compound; symmetry; system; functional; remark; result
TaN; Fm3̄m, no. 225; free-standing (110) nanofilm (thickness 0.78 nm), 5 atomic layers, 300 K, current along [1-10]; PBEsol on rescaled r²SCAN geometries; not checked against measurements; "ballistic conductance per unit width 7.74 G₀/nm; area-specific ballistic conductance G_bal/A 0.775 ×10¹⁵ S/m²; (G_bal/A)/(G_bal/A)_bulk 0.465; conductivity relative to bulk at the same constant relaxation time 0.210; relative contribution of the majority spin channel to the total ballistic conductance 56 %"
Q³ α-cristobalite SiO₂(101) surface (4.9 SiOH nm⁻²); -; band of the umbrella of CH3 bonded to C (2 modes per cell) at the reacting site after the step O-SiMe3* + AlMe2(OiPr) → O-AlMe(OiPr)* + SiMe4 (earlier: SiMe3(NMe2) binds at O-H and loses NMe2 as HNMe2), 1.6 nm² cell; DFT-PBEsol; "not checked against measurements; the product may have lower forms"; absolute IR intensity A per cell (E-field perpendicular to the surface) 16 km/mol
amorphous In-Ga-Zn oxide (In:Ga:Zn = 2:1:3); -; "O atom (bonded to 1 In and 3 Zn; to 4 Zn without the defect; 2.99 Å from the defect) at an O vacancy holding one H (charge -1; as H on metal; the missing O was bonded to 1 Ga and 3 Zn; nearest metals Ga at 1.8 Å, Zn at 1.9 Å, Zn at 2.5 Å, Zn at 2.9 Å and Zn at 3.3 Å)"; DFT-r2SCAN; "not checked against measurements; a learned potential made the glass; it may ionize in a larger cell; metals trap two of the electrons, and in HSE06 such forms are almost never as stable as charge +1; without the cell's charged background, about 0.2 eV higher per unit of positive charge; with the core hole its sign may differ"; "initial-state ΔBE(O 1s) vs. the O mean in the defect-free film -0.50 eV; initial-state ΔBE(O 1s) vs. the same atom without the defect -0.29 eV"
zincblende ZnS(110) surface with one H₂S adsorbed per surface Zn atom and 1/3 of the molecules dissociated to SH + H; -; band of the S-H stretch of hydrogen-bonded SH2 bonded to Zn (one mode per cell) at the reacting site before the step S-H* + SiMe3(NMe2) → S-SiMe3* + HNMe2, 1.2 nm² cell; rev-vdW-DF2; not checked against measurements; absolute IR intensity A per cell (E-field perpendicular to the surface) 35 km/mol
beta-Si₃N₄; P6₃/m, no. 176; Re substituting for Si (Re_Si), charge +1, spin 1, about Cs symmetry, nucleus: Si with 4 N at 1.71 to 1.76 Å, 2.93 Å from the atom with the most spin; DD-PBE0 on HSE06 geometries; -; spin-up minus spin-down electron count in the atom's Voronoi cell 0.012 electrons
O/Ru(101̄0) at a coverage of 1.1 atoms/nm²; -; recoil ejection of O from the surface, kick along the outward normal to the O atom, which has 3 O-Ru bonds to the surface and is outermost, 0.92 nm² cell at 0 K, one trajectory after a recoil of 6.261 eV; r²SCAN molecular dynamics; -; "local magnetic moment in the atomic spheres of the O at 6.44 fs 0.03 μB; local magnetic moment in the atomic spheres of the O at 14.37 fs 0.83 μB; local magnetic moment in the atomic spheres of the O at 24.67 fs 1.10 μB; local magnetic moment in the atomic spheres of the O at 37.63 fs 1.27 μB; local magnetic moment in the atomic spheres of the O at 53.37 fs 1.36 μB"
amorphous In-Ga-Zn oxide (In:Ga:Zn = 1:1:2); -; "O atom (bonded to 2 Ga and 1 Zn; 3.37 Å from the defect) at interstitial H (charge -1; as H on metal; nearest metals Zn at 1.7 Å, Ga at 1.7 Å, Zn at 2.6 Å, Ga at 3.2 Å and In at 3.3 Å)"; HSE06 on r²SCAN geometries; "such values missed their lab check; a learned potential made the glass; usually not the lowest form at this charge; includes a lasting rearrangement of the glass"; ¹⁷O quadrupolar coupling constant C_Q 5.58 MHz
hydroxylated m-HfO₂(001) surface at a bridging OH coverage of 7.6 nm⁻²; -; "band of the antisymmetric Hf-O stretch of O bonded to two Hf and Mo (mixed with the Hf-O stretch of O bonded to two Hf and Mo; antisymmetric Mo-O stretch of O bonded to two Hf and Mo; the lower in wavenumber of 2 such; one mode per cell) at the reacting site after the step O-H* + O-MoO2Cl* → (O)2MoO2* + HCl (earlier: MoO2Cl2 binds at O-H and loses Cl as HCl), 1.1 nm² cell"; DFT-PBEsol; the product may have lower forms; average interatomic distance in the bonds that stretch 2.068 Å
zinc-blende GaSb; F-43m; Re on Ga's site; r²SCAN+rVV10; the spin is unsure; "N_unpaired (q = 0) 0.0; N_unpaired (q = -1) 1; μ_Re in the PAW sphere at defect charge state q = -1 0.49 μB"
(0001)-oriented wurtzite-phase ZnO, surface-hydroxylated to 5.6 bridging OH groups/nm²; -; "O atom (in CHO; bonded to C, and to Zn of the surface) of reacted HCOOH (split into OH (on Zn) and CHO (on O and Zn)), coverage 0.92 per nm²"; r²SCAN on r²SCAN+rVV10 geometries; "the slab has an unscreened polarization field; other products may be lower"; "Bader effective charge of oxygen in the ground state -1.25 e; q_Bader(O) with the core hole (hole charge included) -0.72 e; extra electrons in the adsorbate's Bader volumes with the core hole relative to the ground state (overestimate of charge transfer) 0.34"
reaction MoO2(acac)2* → MoO(acac)2* + O* on Mo(110) precovered with 1.1 acac per nm²; -; 1.75 nm² cell, acac: acetylacetonate; harmonic transition-state theory on r²SCAN+rVV10//rev-vdW-DF2; "the same calculation in rev-vdW-DF2 missed its lab check on clean surfaces' barriers; the saddle has no imaginary mode on a rigid slab; the search may have missed a lower arrangement of the layer; may be too fast, as any rise to the separated fragments isn't counted"; decadic logarithm of the reactive sticking coefficient at 300 °C in the absence of blocking by the layer 0.0
the second transition state in the aqueous cleavage of the Si-C bond of Si(OH)2F-CH3 (a cluster model of a low-k organosilicate) by two HF; -; "3 further explicit waters, etchant at 1 mol/L, its parts already together, associative path; at this point: Si-F forms and 2 H transfers"; B3LYP-D4/C-PCM; -; "Si–C(leaving group) distance 1.852 Å; absolute value of the imaginary frequency 168 1/cm; forming Si–F bond distance 2.444 Å; angle between the incoming and leaving groups at the reaction center 168 deg"